Calculated properties

CdPb3SSe3 (Imm2, no. 44) / r2SCAN+rVV10 / hole mass (harmonic mean over directions) 0.234 m_e
Cd2GaNaSe4 (I-42m, no. 121) / N12 / hole mass (harmonic mean over directions) 0.323 m_e
Mg4PbSSe2Te2 (Cm, no. 8) / DFT (PBEsol) / hole mass (harmonic mean over directions) 0.397 m_e / shear modulus (Hill average) 32.15 GPa / Young's modulus (Hill average) 80.70 GPa / highest zone-centre vibration of the computed cell 252.8 cm⁻¹ / energy of mixing from PbMg4S3Se2 and PbMg4Te3Se2 in the C2/m structure 22.56 meV/atom / Poisson's ratio (Hill average) 0.255
SrCa2Te3 (P-3m1) / DFT (PBEsol) / hole mass (harmonic mean over directions) 0.309 m_e / shear modulus (Hill average) 23.93 GPa / Young's modulus (Hill average) 59.54 GPa / elastic constant C11 68.62 GPa / elastic constant C12 20.22 GPa